Simulation summary

At the r2SCAN level, Al₂Ga₄PSb₅ (P3m1, no. 156) (uniaxial strain ∥ [11̄00]: +2.25%) shows an energy relative to the unstrained structure of 4.053 meV per atom and an axial stress under uniaxial loading (tensile positive) of 2.081 GPa.